DFT results

Within r²SCAN+rVV10, bis(ethylcyclopentadienyl)ruthenium adsorbed on a full inhibitor layer of (3-aminopropyl)triethoxysilane (bound by APTES → SiC9H22NO3* + H*; 1.7 per nm²), less one molecule per cell, on a-Si₃N₄ with an areal density of 4.3 per nm² for NH₂ and 4.3 per nm² for NH (in-plane cell area 1.16 nm²) (remark: not checked against measurements; one patch of a glass that a learned potential made; the slab has a lower form) is found to have a molecular adsorption energy, E(surface + molecule) − E(surface) − E(molecule) of -1.20 eV.
Bis(diethylamino)silane adsorbed on a full inhibitor layer of butanethiol (bound by BuSH → C4H9S* + ½ H2; 6.1 per nm²) on W (110), bare (in-plane cell area 1.48 nm²) was studied in transition-state theory on optB88-vdW//r²SCAN+rVV10 (remark: not checked against measurements; with estimated vibrations), where its 150 °C rate constant for desorption as the intact molecule, as log10(k/s⁻¹) equals 12.3.
Bis(hexafluoroacetylacetonato)copper adsorbed on a full inhibitor layer of aniline (bound by aniline → C6H6N* + ½ H2; 5.4 per nm²), less one molecule per cell, on Cu (111), bare (lateral cell area 1.48 nm², under 10 Pa of gas) was studied in transition-state theory on rev-vdW-DF2//r²SCAN+rVV10 (remark: not checked against measurements; crowded by its periodic images; with estimated vibrations), where its log10 θ_eq of the intact molecule at 250 °C, neglecting reactions equals -6.8.
The reaction F* + Hf(MeCp)2Me(OMe) → OMe* + Hf(MeCp)2MeF (Hf(MeCp)2Me(OMe) = methoxo(methyl)bis(methylcyclopentadienyl)hafnium) on amorphous SiO₂ with 4.1 × 10¹⁴ F atoms/cm² (lateral cell area 1.45 nm², under 10 Pa of gas) was studied in transition-state theory on HSE06-D3(BJ)//r²SCAN+rVV10 (remark: not checked against measurements; one patch of a glass that a learned potential made; the slab has a lower form), where its log10 k_des (k_des in s⁻¹) for the gaseous product at 250 °C equals 12.6.
The reaction Cl* + MoF6 → F* + MoF5Cl on chlorinated (1̄11) surface of monoclinic HfO₂ with terminal and bridging Cl coverages of 2.3 and 6.9 nm⁻², respectively (lateral cell area 1.31 nm², under 10 Pa of gas) was studied in transition-state theory on HSE06-D3(BJ)//r²SCAN+rVV10 (remark: not checked against measurements; includes the strain of a crowded layer), where its log10 k_des (k_des in s⁻¹) for the gaseous product at 250 °C equals 12.5.
The reaction Mo(PhEt)2 → C16H19Mo* + H* (by C-H scission; Mo(PhEt)2 = bis(ethylbenzene)molybdenum) on model of the native oxide film on cobalt, wurtzite CoO(0001) with bridging OH at a surface density of 5.7 nm⁻² (in-plane cell area 1.40 nm²) was studied in r²SCAN+rVV10 (remark: not checked against measurements), where its ΔE_r for forming the adsorbed products from the non-interacting reactants equals 0.54 eV.
Within r²SCAN+rVV10, (ethylcyclopentadienyl)(pyrrolyl)ruthenium adsorbed on a full inhibitor layer of bis(dimethylamino)dimethylsilane (bound by SiMe2(NMe2)2 → SiC4H12N* + C2H6N*; 1.1 per nm²), less one molecule per cell, on clean TiN(100) surface (in-plane cell area 1.78 nm²) is found to have a shortest nitrogen–titanium distance, from the molecule to the surface of 2.21 Å, a shortest ruthenium–nitrogen distance, from the molecule to the surface of 2.04 Å, a precursor Ru height relative to the top of the undisturbed layer (highest heavy atom) of -1.0 Å and a Bader net charge of the adsorbate of -0.67 e.
The reaction Si-H* + Ru(EtCp)2 → Si-Ru(EtCp)* + EtCpH (Ru(EtCp)2 = bis(ethylcyclopentadienyl)ruthenium) at a full inhibitor layer of butanethiol (bound by BuSH + NH2* → C4H9S* + NH3; 3.4 per nm²), less one molecule per cell, on Si(100)-(2×1) surface with one NH₂ and one H per dimer and all NH₂ groups aligned on one side of the row (lateral cell area 1.18 nm², under 10 Pa of gas) was studied in transition-state theory on HSE06-D3(BJ)//r²SCAN+rVV10 (remark: not checked against measurements; its electronic state is in doubt; the separated products may be too high; with estimated vibrations), where its Arrhenius activation energy for desorption of the gaseous product at 250 °C equals 1.23 eV and its log10 k_des (k_des in s⁻¹) for the gaseous product at 250 °C equals 9.2.
Within transition-state theory on optB88-vdW//r²SCAN+rVV10, the reaction Hf(NMe2)4 → HfC6H18N3* + C2H6N* (Hf(NMe2)4 = tetrakis(dimethylamido)hafnium) at a full inhibitor layer of butanethiol (bound by BuSH → C4H9S* + ½ H2; 5.0 per nm²) on Mo(110)-(2×1)-O (0.5 ML, threefold hollow sites) (lateral cell area 1.82 nm², under 10 Pa of gas) (remark: not checked against measurements; from a constrained structure, not a true saddle; the final products' energy is unknown; the inhibitors move aside, over an unknown barrier; with estimated vibrations) is found to have a lg(r_net / s⁻¹) per site, competing pathways excluded, T = 150 °C of -72.0, a lg(r_net / s⁻¹) per site, competing pathways excluded, T = 250 °C of -59.7 and a lg(r_net / s⁻¹) per site, competing pathways excluded, T = 350 °C of -51.3.
The reaction O-H* + RuCp2 → O-Ru(C5H5)* + CpH (RuCp2 = bis(cyclopentadienyl)ruthenium) on OH-terminated 4H-SiC(0001) (one OH per surface Si atom) (in-plane cell area 0.98 nm²) was studied in HSE06-D3(BJ)//r²SCAN+rVV10 (remark: r2SCAN+rVV10 missed its lab check on barriers; a lower path may exist; on the hexagonally stacked one of this polytype's two terraces), where its E_TS − E_IS, with the adsorbed state as initial state (IS) equals 3.05 eV and its transition-state energy relative to the separated reactants equals 2.45 eV.
Within HSE06-D3(BJ)//r²SCAN+rVV10, the reaction O-H* + MoF6 → O-MoF5* + HF (with that O pulled off the surface in the product's settled form) on amorphous InGaZnO4 with 6.9 OH per nm² (1.16 nm² cell) (remark: not checked against measurements; one patch of a glass that a learned potential made; the slab has a lower form) is found to have an overall reaction energy, separated reactants to separated products (annealed surface) of -1.24 eV.
Within rev-vdW-DF2//r²SCAN+rVV10, (cyclopentadienyl)tris(dimethylamido)hafnium adsorbed on Ir (111), bare (in-plane cell area 1.02 nm²) (remark: this method missed its lab check on desorption; crowded by its periodic images; the adsorbed molecule has a nearly broken bond) is found to have a molecular adsorption energy, E(surface + molecule) − E(surface) − E(molecule) of -3.17 eV.
The initial uptake of bis(ethylbenzene)molybdenum with no inhibitor on bare Mo(110) versus β-Si3N4(0001) with 6.0 OH and 6.0 NH per nm² (precursor at 10 Pa) was studied in transition-state theory on optB88-vdW//r²SCAN+rVV10 (no better than guessing on published processes) (remark: r2SCAN+rVV10 missed its lab check on sticking probabilities; first steps on ideal surfaces, not a film's selectivity; the limits are for a further step that takes 1 s or no time; the slab has a lower form; this approach missed its lab check on selectivity; uptake on Mo(110) may be too high; uptake on hydroxylated Si3N4 may be too low), where its lower limit of log10(uptake rate on Mo(110) / uptake rate on hydroxylated Si₃N₄) at 150 °C equals 10.2, its lower limit of log10(uptake rate on Mo(110) / uptake rate on hydroxylated Si₃N₄) at 250 °C equals 9.3, its lower limit of log10(uptake rate on Mo(110) / uptake rate on hydroxylated Si₃N₄) at 350 °C equals 8.7, its upper limit of lg of the ratio of uptake rates, Mo(110) over hydroxylated Si₃N₄, at 150 °C equals 13.7, its upper limit of lg of the ratio of uptake rates, Mo(110) over hydroxylated Si₃N₄, at 250 °C equals 14.7 and its upper limit of lg of the ratio of uptake rates, Mo(110) over hydroxylated Si₃N₄, at 350 °C equals 15.2.
Within r²SCAN+rVV10, the reaction Mo(NMe2)3* + H2 → MoH(NMe2)2* + HNMe2 on AlN(0001), with NH2 on three in four of the top Al atoms and NH3 on the rest, carrying the product of N-H* + Mo(NMe2)4 → N-Mo(NMe2)3* + HNMe2 (in-plane cell area 1.00 nm²) (remark: not checked against measurements; the polar slab has an unscreened field; the precursor's own reaction is doubtful; the reference surface relaxed to a lower form) is found to have an E_TS − E_IS, with the adsorbed state as initial state (IS) of 1.22 eV, a transition-state energy relative to the separated reactants of 1.13 eV and a reaction energy from the separated reactants to the separated products of 0.07 eV.
The reaction O-H* + Mo(PhEt)2 → O-Mo(PhEt)(PhEt·H)* (Mo(PhEt)2 = bis(ethylbenzene)molybdenum) on amorphous WO₃ with 4.1 OH/nm² (model of the native oxide on W) (in-plane cell area 1.46 nm²) was studied in rev-vdW-DF2//r²SCAN+rVV10 (remark: not checked against measurements; one patch of a glass that a learned potential made; the path runs on past a lower product), where its ΔE_r for forming the adsorbed products from the non-interacting reactants equals -0.90 eV.
The reaction O-H* + SiH2Cl2 → O-SiH2Cl* + HCl on OH-terminated amorphous Al₂O₃ (7.2 OH nm⁻²) (in-plane cell area 1.11 nm²) was studied in rev-vdW-DF2//r²SCAN+rVV10 (remark: r2SCAN+rVV10 missed its lab check on barriers; a lower path may exist; an adduct forms first, over the path's highest saddle; one patch of a glass that a learned potential made; other bonds change too; the saddle covers only part of the step; the slab has a lower form), where its transition-state energy (relative to the separated reactants, after an earlier step) equals -0.73 eV.